Calculations on trigonal MgBePH (P3m1, No. 156) with DFT (r2SCAN) yield a volume per atom of 12 Å3/atom. With hybrid DFT (HSE06), we obtain for cubic ScMoV4 (F-43m, No. 216) (lattice parameters set to ScMoCr4 values) a theoretical energy gap of 0.0 eV. Calculations on cubic MgY3N (Pm-3m, No. 221) (-3% (001) biaxial strain) with optB86b-vdW yield an E(ε) − E(0) of 22.27 meV/atom and an average in-plane normal stress (+ tensile, − compressive) of -5.513 GPa. Calculations on rhombohedral Cd3BeS2Se2 (R3m, No. 160) with hybrid DFT (HSE06) yield a theoretical density of 4.880 g/cc, an avg. NN distance r_NN of 2.405 angstrom, an a of 4.069 angstrom, a c of 40.46 angstrom and a mean Be-site bond distance (CN = 4) of 2.342 angstrom.